Simulation summary

Task: estimate the ωB97M-V//ωB97X-D3(BJ) result for the gas-phase EI fragmentation pathway BHCl2 + e⁻ → BCl2 + H⁺ + 2e⁻ (remark: not checked against measurements).
Answer: thermochemical threshold energy at 0 K 17.96 eV

Q: What does r2SCAN-D4//ωB97X-D3(BJ) give for the gas-phase dissociative electron attachment e⁻ + InMe2(NEt2) → InMe(NEt2)⁻ + CH3 (remark: not checked against measurements)?
A: The thermochemical threshold energy at 0 K is 0.87 eV.

Q: What does B2GP-PLYP-D3(BJ)//ωB97X-D3(BJ) give for the gas-phase electron–InHBr2 collision process yielding the InHBr⁺ fragment ion, a neutral Br atom and 2 free electrons (remark: not checked against measurements)?
A: The thermochemical threshold energy at 0 K is 10.62 eV.

Q: What does ωB97M-V//ωB97X-D3(BJ) give for the gas-phase dissociative electron attachment e⁻ + GaMe2(NMe3) → GaMe(NMe3) + CH3⁻ (remark: not checked against measurements)?
A: The thermochemical threshold energy at 0 K is 1.59 eV.

Q: What does PBE0-D3(BJ)//ωB97X-D3(BJ) give for the gas-phase dissociative ionization e⁻ + Et2S → CH3CH2SCH2CH2⁺ (rearranged) + H + 2 e⁻ (parent molecule: diethyl sulfide) (remark: not checked against measurements)?
A: The thermochemical threshold energy at 0 K is 10.17 eV.

Task: estimate the ωB97M-V//ωB97X-D3(BJ) result for the gas-phase dissociative ionization e⁻ + Al(C5Me5)Me2 → Al(C5Me5)Me + CH3⁺ + 2 e⁻ (remark: not checked against measurements).
Answer: thermochemical threshold energy at 0 K 13.12 eV

Task: estimate the r2SCAN-D4//ωB97X-D3(BJ) result for the H-loss channel forming CH2Br⁻ in DEA to gaseous CH3Br (remark: not checked against measurements).
Answer: thermochemical threshold energy at 0 K 3.34 eV

Task: estimate the r2SCAN-D4//ωB97X-D3(BJ) result for the gas-phase EI fragmentation pathway Bi(OH)3 + e⁻ → [Bi(OH)2]⁺ + OH + 2e⁻ (remark: not checked against measurements).
Answer: thermochemical threshold energy at 0 K 10.84 eV